With HSE06 on r2SCAN geometries, we obtain for a Zn atom (neighbours O at 1.88, 1.96, 2.00 and 2.00 Å; nearest metal In at 3.07 Å; 2.68 Å from the defect) at interstitial H (charge 0; as H on metal; nearest metals Zn at 1.8 Å, Ga at 2.0 Å, Zn at 2.7 Å, In at 3.1 Å and Ga at 3.1 Å) in amorphous InGaZnO4 quenched at 270 K/ps (remark: a learned potential made the glass; the structure isn't a minimum in HSE06; this form is never the stable one in HSE06) a l = 0 component of the spin population in the atom's PAW augmentation sphere of -0.002 electrons, a p component of the local spin magnetization in the PAW sphere of -0.002 electrons and a d spin density integrated over the atom's PAW sphere of 0.000 electrons.
Calculations on the reactant-complex minimum on the gas-phase potential energy surface for HfI4 + cyclo[OSiH2OSiH2OSiH2] → Hf(OSiH2OSiH2OSiH2I)I3 (singlet; second reactant: a molecular model of a siloxane ring of three Si; surface modeled: silica) with ωB97X-D3(BJ) yield a r_Si–I (bond formed during the reaction) of 3.45 Å and a Mayer bond index of the Si-I bond that the reaction creates of 0.08.
With r2SCAN ΔSCF on r2SCAN+rVV10 geometries, we obtain for a surface O atom (bonded to H and 2 Al; donating an H bond to Br; 2.4 Å below the adsorbate-free surface's top heavy atom) beside reacted HBr (split into Br (with no bond to the surface) and H (on O)) on amorphous Al2O3 with 7.2 OH groups/nm² (θ = 0.90 nm⁻²) (remark: its lab check passed, but had no case like this; one small patch, and a learned potential made the glass; the surface is metastable, as it has a lower form; other products may be lower) a binding energy E_b of the oxygen 1s level with respect to the vacuum level of the surface without adsorbates (calibrated to one measured line) of 538.07 eV, a ΔBE(O 1s) vs. the substrate peak of 2.04 eV, an O 1s initial-state shift vs. the substrate line of 1.52 eV and a final-state contribution to the O 1s core-level shift relative to the substrate peak of 0.52 eV.
Calculations on the reaction Hf(THF)* + THF(g) → Hf(THF)2* at a top Hf atom (originally bonded to 4 O and 3 Cl) on chlorinated (-111) facet of m-HfO2 carrying 9.2 Cl per square nanometre (cell area 1.31 nm²) with rev-vdW-DF2//r2SCAN+rVV10 (remark: not checked against measurements; a state may be metastable; crowded by its periodic images; includes the strain of a crowded layer; may include a rearrangement of the surface) yield a ΔE of ligand uptake of -0.73 eV.
With r2SCAN-D4//ωB97X-D3(BJ), we obtain for gaseous Al(Me-amd) (name: (N,N'-dimethylacetamidinato)aluminium) (remark: not checked against measurements) a vertical IE of 6.64 eV and an adiabatic ionisation energy of 6.33 eV.
With ωB97M-V/C-PCM//B3LYP-D4, we obtain for the aqueous reaction Si(OH)2(CH3)(OSiH3) + H3PO4 → Si(OH)2(CH3)(OP(O)(OH)2) + SiH3(OH) (undissociated molecules at 1 mol/L in pure water, no explicit solvent) (remark: checked against only a few measurements) a ΔG_rxn at 25 °C of 3.8 kJ/mol.
With PBE0-D3(BJ)/SMD//B3LYP-D4, we obtain for Si–N hydrolysis (cluster: Si(NH2)3-NHBH2, model for: SiBN, reagent and solvent: water) (extra explicit H2O: 3, medium: pure water, mechanism: associative) (remark: this method missed its lab check; probably overstates the barrier, as another protonated group would leave first; ωB97M-V's Si-N barriers are far below those from measured etch rates) an overall free-energy barrier ΔG‡ (25 °C, largest climb from the reactants or any earlier minimum, even an off-pathway one) of 97.1 kJ/mol and a log10 of the reaction rate per bond in 1/s from the Eyring equation for pure water at 25 °C of -4.2.
With B2GP-PLYP-D3(BJ)//ωB97X-D3(BJ), we obtain for the gas-phase dissociative ionization e⁻ + GaMe2(dmae) → GaMe(dmae) + CH3⁺ + 2 e⁻ (dmae: 2-dimethylaminoethoxo) (remark: not checked against measurements) a minimum energy thermochemically required for the reaction at 0 K of 13.04 eV.
Calculations on the gas-phase dissociative ionization e⁻ + FeOF → FeO + F⁺ + 2 e⁻ with B2GP-PLYP-D3(BJ)//ωB97X-D3(BJ) (remark: not checked against measurements; a ground state's spin is unsure) yield a minimum energy thermochemically required for the reaction at 0 K of 23.01 eV.
With ωB97X-D3(BJ), we obtain for the post-reaction complex for the gas-phase ligand metathesis ReCl5 + AlH3 → ReHCl4 + AlH2Cl (spin multiplicity 3) a Re–Cl distance (bond broken in the reaction) of 4.14 Å, a MBO of the Re–Cl bond that breaks in the reaction of 0.00, an Al–H distance (bond broken in the reaction) of 2.77 Å, a MBO of the Al–H bond that breaks in the reaction of 0.00, a r_Re–H (bond formed during the reaction) of 1.63 Å and a Mayer bond index of the Re-H bond that the reaction creates of 0.89.
With HSE06 on r2SCAN geometries, we obtain for an extra Co atom in amorphous HfO2 (charge +3, Fermi level at mid-gap, mean over cells' lowest sites) (remark: not checked against measurements; a learned potential made the glass) an E_sol (ref. free Co atom) of -2.12 eV.
With ωB97M-V//ωB97X-D3(BJ), we obtain for the gas-phase ion-pair formation e⁻ + SnCl3(NEt2) → SnCl3⁻ + NEt2⁺ (rearranged) + e⁻ (remark: not checked against measurements) a minimum energy thermochemically required for the reaction at 0 K of 3.54 eV.